Computed values

LaMoO4F [C2/m], (110)-oriented surface, top layer a half layer of O, then a half layer of O and Mo | r²SCAN | O surface-atom displacement along the outward normal, referenced to the slab center 0.07 Å
Li2Ba2SbAs [P-6m2], Sb vacancy | r2SCAN+rVV10 with HSE06 band edges (remark: further charges may be stable) | no-phonon line energy for electron trapping by the defect in charge state +2 0.96 eV | relaxation energy for electron capture in charge state +2 0.32 eV | mean energy of the phonons coupled to electron capture by a center of charge +2 24 meV | lower-bound Huang-Rhys factor for capture of an electron by the defect with charge +2 13.3 | classical NMP barrier (e⁻ capture, initial charge state +2) 0.32 eV | Eem (radiative e⁻ capture, initial charge +2) 0.64 eV
Sc4PtAg2In [R-3m], (0001) surface, ending in half a plane of Ag over Sc | r²SCAN | E_vac − EF 3.07 eV
RbTlSnS2 [C2/m] | r2SCAN+rVV10 | formation energy per atom -0.73 eV/atom
CaAsO3 [P-1], (10-1)-oriented surface, top layer As, then O | r²SCAN | As surface-atom displacement along the outward normal, referenced to the slab center 0.00 Å
Sr2Mn(PO4)(P2O7) [P2_1/c], (011)-oriented surface, top layer SrO4, then O, from the bulk band edges | HSE06 | ionization potential (IP) 7.75 eV
SiAs4Se8 [F-43m], (100)-oriented surface, top layer As2Se4, then Si, from the bulk band edges | HSE06 | ionization potential (IP) 5.48 eV
InAsSe3 [Cmc2_1], (010)-oriented surface, top layer Se, then Se and As, from the bulk band edges | r2SCAN+rVV10 | CBM depth below vacuum 4.71 eV
KBOF2 [P2_1/c], substitutional S on the F site, crystallographic site 4e at (0.09, 0.72, 0.37), synthesis conditions most favoring the defect | r2SCAN with HSE06 band edges | defect formation energy at mid-gap 1.98 eV
ordered MgSe0.8S0.2 [Immm], substitutional N on the S site | HSE06 (remark: further charges may be stable) | donor level (+/0) above Ev 0.03 eV | donor level (+/0) below Ec 2.67 eV | acceptor level (0/-) above Ev 0.03 eV | acceptor level (0/-) below Ec 2.67 eV
P-Cu2MoS4, substitutional vanadium on the Cu site, in the growth regime where the defect forms most readily | r2SCAN+rVV10 with HSE06 band edges (remark: further charges may be stable) | formation energy at the VBM for charge state +2 2.27 eV | formation energy at the VBM for charge state +1 1.94 eV | formation energy at the VBM for charge state 0 2.42 eV | formation energy at the VBM for charge state -1 4.23 eV | formation energy at the VBM for charge state -2 6.92 eV
Ba2MgAs2 [Cmc2_1], substitutional C on the As site, Wyckoff site 4a, (x, y, z) = (0, 0.17, 0.71), atomic chemical potentials minimizing the defect formation energy | r2SCAN+rVV10 with HSE06 band edges | formation energy at the VBM for charge state +1 2.31 eV | formation energy at the VBM for charge state 0 2.36 eV | formation energy at the VBM for charge state -1 3.22 eV